crystal; case; theory; remark; result
the aqueous equilibrium [SnCl(H2O)3]⁺ ⇌ [SnCl(OH)(H2O)2] + H⁺; -; ωB97M-V/SMD//B3LYP-D4 with 12 explicit outer waters plus a DLPNO-CCSD(T) correction found without them; "the same calculation in ωB97M-V/SMD missed its lab check; the method's mean absolute error on like measurements is 1.9 log units"; pK_a at 25 °C 2.3
the aqueous equilibrium [Si(OH)3(H2O)2]⁺ ⇌ [Si(OH)4] + H2O + H⁺; -; PBE0-D3(BJ)/SMD//B3LYP-D4 with 12 explicit outer waters; "the same calculation in ωB97M-V/SMD missed its lab check; the method's mean absolute error on like measurements is 2.2 log units"; pK_a at 25 °C -8.8
acid ionization of [Au(NH3)3(H2O)]³⁺ in water to H⁺ and the conjugate base [Au(NH3)3(OH)]²⁺; -; ωB97M-V/SMD//B3LYP-D4 with 12 explicit outer waters plus a DLPNO-CCSD(T) correction found without them; "the same calculation in ωB97M-V/SMD missed its lab check; the method's mean absolute error on like measurements is 1.9 log units"; pK_a at 25 °C -0.7
aqueous equilibrium [Bi(C3H4N2)(H2O)7]³⁺ ⇌ [Bi(C3H4N2)(OH)(H2O)5]²⁺ + H2O + H⁺; ligand, in any protonation state: imidazole; r2SCAN-D4/SMD//B3LYP-D4 with 12 explicit outer waters; "the same calculation in ωB97M-V/SMD missed its lab check; the method's mean absolute error on like measurements is 2.6 log units"; pK_a at 25 °C 0.4
the aqueous equilibrium [Ti(C6H4O2)(OH)2(H2O)2] ⇌ [Ti(C6H4O2)(OH)3(H2O)]⁻ + H⁺; ligand, in any protonation state: catecholate; PBE0-D3(BJ)/SMD//B3LYP-D4 with 12 explicit outer waters; "the same calculation in ωB97M-V/SMD missed its lab check; the method's mean absolute error on like measurements is 2.2 log units"; pK_a at 25 °C 1.5
the aqueous equilibrium [Ag(C6H5N3)(H2O)3]⁺ ⇌ [Ag(C6H4N3)(H2O)] + 2 H2O + H⁺; ligand, in any protonation state: benzotriazole; ωB97M-V/SMD//B3LYP-D4 with no outer waters and a literature proton hydration energy; "this method missed its lab check; the method's mean absolute error on like measurements is 4.1 log units; a structure keeps a stray imaginary mode"; "pK_a at 25 °C -0.2; standard Gibbs free energy change for the reaction at 25 °C -1.3 kJ mol⁻¹"
ionization equilibrium [Co(C2H3O2)(H2O)5]⁺ ⇌ H⁺ + [Co(C2H3O2)(OH)(H2O)4] in aqueous media; ligand, in any protonation state: acetate; LC-ωPBE-D3(BJ)/SMD//B3LYP-D4 with no outer waters and a literature proton hydration energy; "the same calculation in ωB97M-V/SMD missed its lab check; the method's mean absolute error on like measurements is 4.1 log units"; pK_a at 25 °C 13.1
the aqueous equilibrium [Fe(C2H3O2)(H2O)5]²⁺ ⇌ [Fe(C2H3O2)(OH)(H2O)4]⁺ + H⁺; ligand, in any protonation state: acetate; ωB97M-V/SMD//B3LYP-D4 with 12 explicit outer waters; "this method missed its lab check; the method's mean absolute error on like measurements is 1.6 log units"; "pK_a at 25 °C 1.6; standard Gibbs free energy change for the reaction at 25 °C 9.0 kJ mol⁻¹"
ionization equilibrium [RuF2(H2O)4]⁺ ⇌ H⁺ + [RuF2(OH)(H2O)3] in aqueous media; -; ωB97M-V/SMD//B3LYP-D4 with no outer waters and a literature proton hydration energy; "this method missed its lab check; the method's mean absolute error on like measurements is 4.1 log units"; "pK_a at 25 °C 1.8; standard Gibbs free energy change for the reaction at 25 °C 10.2 kJ mol⁻¹"
acid dissociation [InCl(H2O)5]²⁺ ⇌ [InCl(OH)(H2O)4]⁺ + H⁺ in water; -; ωB97M-V/C-PCM//B3LYP-D4 with no outer waters and a literature proton hydration energy; the same calculation in ωB97M-V/SMD missed its lab check; pK_a at 25 °C -5.0
deprotonation of aqueous [FeF2(H2O)4] to give [FeF2(OH)(H2O)]⁻, 2 H2O and H⁺; -; ωB97M-V/C-PCM//B3LYP-D4 with no outer waters and a literature proton hydration energy; the same calculation in ωB97M-V/SMD missed its lab check; pK_a at 25 °C 14.2
the aqueous equilibrium [Pd(OH)2(H2O)2] ⇌ [Pd(OH)3(H2O)]⁻ + H⁺; -; DLPNO-CCSD(T)/CBS//B3LYP-D4 plus ωB97M-V/SMD solvation with no outer waters and a literature proton hydration energy; "the same calculation in ωB97M-V/SMD missed its lab check; the method's mean absolute error on like measurements is 4.4 log units"; pK_a at 25 °C 11.6
aqueous deprotonation step [MnF3(H2O)3]⁻ → [MnF3(OH)(H2O)2]²⁻ + H⁺; -; r2SCAN-D4/SMD//B3LYP-D4 with 12 explicit outer waters; "the same calculation in ωB97M-V/SMD missed its lab check; the method's mean absolute error on like measurements is 2.6 log units"; pK_a at 25 °C 9.6
the aqueous equilibrium [Ta(C2H3O2)(OH)4(H2O)] ⇌ [Ta(C2H3O2)(OH)5]⁻ + H⁺; ligand, in any protonation state: acetate; ωB97M-V/SMD//B3LYP-D4 with 12 explicit outer waters plus a DLPNO-CCSD(T) correction found without them; "the same calculation in ωB97M-V/SMD missed its lab check; the method's mean absolute error on like measurements is 1.9 log units"; pK_a at 25 °C 3.8
the aqueous equilibrium [MoO3(C2H4NO2)(H2O)]⁻ ⇌ [MoO3(C2H4NO2)(OH)]²⁻ + H⁺; ligand, in any protonation state: glycinate; ωB97M-V/SMD//B3LYP-D4 with no outer waters and a literature proton hydration energy; "this method missed its lab check; the method's mean absolute error on like measurements is 4.1 log units"; "pK_a at 25 °C 11.1; standard Gibbs free energy change for the reaction at 25 °C 63.2 kJ mol⁻¹"
aqueous deprotonation step [WO(O2)2(OH)(H2O)]⁻ → [WO(O2)2(OH)2]²⁻ + H⁺; ligand, in any protonation state: peroxide; PBE0-D3(BJ)/SMD//B3LYP-D4 with 12 explicit outer waters; "the same calculation in ωB97M-V/SMD missed its lab check; the method's mean absolute error on like measurements is 2.2 log units"; pK_a at 25 °C 8.9
loss of H⁺ from the neutral complex [MoO2(C6H7O7)(OH)] to give [MoO2(C6H6O7)(OH)]⁻ in water; ligand, in any protonation state: citrate; r2SCAN-D4/SMD//B3LYP-D4 with no outer waters and a literature proton hydration energy; "the same calculation in ωB97M-V/SMD missed its lab check; the method's mean absolute error on like measurements is 4.0 log units"; pK_a at 25 °C -4.0
the aqueous equilibrium [Cr(OH)(H2O)4]⁺ ⇌ [Cr(OH)2(H2O)3] + H⁺; -; ωB97M-V/C-PCM//B3LYP-D4 with no outer waters and a literature proton hydration energy; the same calculation in ωB97M-V/SMD missed its lab check; pK_a at 25 °C 9.4
equilibrium C6H7O7⁻(aq) ⇌ C6H6O7²⁻(aq) + H⁺(aq); ligand, in any protonation state: citrate; PBE0-D3(BJ)/SMD//B3LYP-D4 with 12 explicit outer waters; the method's mean absolute error on like measurements is 1.6 log units; pK_a at 25 °C 4.5
acid ionization of [In(NH3)2(H2O)4]³⁺ in water to H⁺ and the conjugate base [In(NH3)2(OH)(H2O)3]²⁺; -; r2SCAN-D4/SMD//B3LYP-D4 with 12 explicit outer waters; "the same calculation in ωB97M-V/SMD missed its lab check; the method's mean absolute error on like measurements is 2.6 log units"; pK_a at 25 °C -0.3
the aqueous equilibrium [MoOF5]⁻ + H2O ⇌ [MoOF5(OH)]²⁻ + H⁺; -; ωB97M-V/SMD//B3LYP-D4 with no outer waters and a literature proton hydration energy; "this method missed its lab check; the method's mean absolute error on like measurements is 4.1 log units"; "pK_a at 25 °C 11.8; standard Gibbs free energy change for the reaction at 25 °C 67.6 kJ mol⁻¹"
the aqueous equilibrium [MoO2(O2)(OH)]⁻ ⇌ [MoO3(O2)]²⁻ + H⁺; ligand, in any protonation state: peroxide; LC-ωPBE-D3(BJ)/SMD//B3LYP-D4 with no outer waters and a literature proton hydration energy; "the same calculation in ωB97M-V/SMD missed its lab check; the method's mean absolute error on like measurements is 4.1 log units"; pK_a at 25 °C 13.8
loss of H⁺ and H2O from [Fe(C2H5NO2)(OH)(H2O)4]²⁺ to give [Fe(C2H4NO2)(OH)(H2O)3]⁺ in aqueous solution; ligand, in any protonation state: glycinate; r2SCAN-D4/SMD//B3LYP-D4 with no outer waters and a literature proton hydration energy; "the same calculation in ωB97M-V/SMD missed its lab check; the method's mean absolute error on like measurements is 4.0 log units"; pK_a at 25 °C 1.2
loss of H⁺ from the neutral complex [PtCl2(H2O)2] to give [PtCl2(OH)(H2O)]⁻ in water; -; LC-ωPBE-D3(BJ)/SMD//B3LYP-D4 with no outer waters and a literature proton hydration energy; "the same calculation in ωB97M-V/SMD missed its lab check; the method's mean absolute error on like measurements is 4.1 log units"; pK_a at 25 °C 6.3
the aqueous equilibrium [AsO2(HO2)2]⁻ + H2O ⇌ [AsO2(HO2)2(OH)]²⁻ + H⁺; ligand, in any protonation state: peroxide; ωB97M-V/C-PCM//B3LYP-D4 with no outer waters and a literature proton hydration energy; the same calculation in ωB97M-V/SMD missed its lab check; pK_a at 25 °C 12.6
the aqueous equilibrium [SnF(OH)3(H2O)2] ⇌ [SnF(OH)4(H2O)]⁻ + H⁺; -; ωB97M-V/SMD//B3LYP-D4 with no outer waters and a literature proton hydration energy; "this method missed its lab check; the method's mean absolute error on like measurements is 4.1 log units"; "pK_a at 25 °C 3.3; standard Gibbs free energy change for the reaction at 25 °C 18.7 kJ mol⁻¹"
ionization equilibrium [Sc(OH)2(H2O)4]⁺ ⇌ H⁺ + [Sc(OH)3(H2O)3] in aqueous media; -; ωB97M-V/SMD//B3LYP-D4 with 12 explicit outer waters plus a DLPNO-CCSD(T) correction found without them; "the same calculation in ωB97M-V/SMD missed its lab check; the method's mean absolute error on like measurements is 1.9 log units"; pK_a at 25 °C 8.7
acid ionization of [Ga(C3H4N2)(H2O)5]³⁺ in water to H⁺ and the conjugate base [Ga(C3H4N2)(OH)(H2O)4]²⁺; ligand, in any protonation state: pyrazole; DLPNO-CCSD(T)/CBS//B3LYP-D4 plus ωB97M-V/SMD solvation with no outer waters and a literature proton hydration energy; "the same calculation in ωB97M-V/SMD missed its lab check; the method's mean absolute error on like measurements is 4.4 log units"; pK_a at 25 °C -3.6
acid dissociation [Al(C6H5O2)(H2O)4]²⁺ ⇌ [Al(C6H4O2)(H2O)4]⁺ + H⁺ in water; ligand, in any protonation state: catecholate; PBE0-D3(BJ)/SMD//B3LYP-D4 with no outer waters and a literature proton hydration energy; "the same calculation in ωB97M-V/SMD missed its lab check; the method's mean absolute error on like measurements is 4.1 log units"; pK_a at 25 °C -2.0
the aqueous equilibrium [Cr(H2O)6]²⁺ ⇌ [Cr(OH)(H2O)4]⁺ + H2O + H⁺; -; PBE0-D3(BJ)/SMD//B3LYP-D4 with 12 explicit outer waters; "the same calculation in ωB97M-V/SMD missed its lab check; the method's mean absolute error on like measurements is 2.2 log units"; pK_a at 25 °C 3.4
the aqueous equilibrium [Pd(OH)3(H2O)3]⁺ ⇌ [Pd(OH)4(H2O)2] + H⁺; -; r2SCAN-D4/SMD//B3LYP-D4 with no outer waters and a literature proton hydration energy; "the same calculation in ωB97M-V/SMD missed its lab check; the method's mean absolute error on like measurements is 4.0 log units"; pK_a at 25 °C 1.6
loss of H⁺ and H2O from [Sb(OH)(H2O)4]²⁺ to give [Sb(OH)2(H2O)2]⁺ in aqueous solution; -; PBE0-D3(BJ)/SMD//B3LYP-D4 with 12 explicit outer waters; "the same calculation in ωB97M-V/SMD missed its lab check; the method's mean absolute error on like measurements is 2.2 log units"; pK_a at 25 °C -5.1